DFT results

Crystal & System & Method & Remark & Core-level N 1s binding-energy shift (relative to N bonded to 2 H and C in gaseous APTES) [eV] \\
\hline
(101)-oriented α-cristobalite SiO$_{2}$ with a single-silanol surface concentration of 4.9 × 10¹⁴ cm⁻² & N atom (in a molecule with no bond to the surface; bonded to 2 H and C; accepting an H bond from O, donating an H bond to O) of intact adsorbed (3-aminopropyl)triethoxysilane, adsorbed at an areal density of 0.61/nm² & HSE06 ΔSCF on r²SCAN+rVV10 geometries & not checked against measurements & 0.46 \\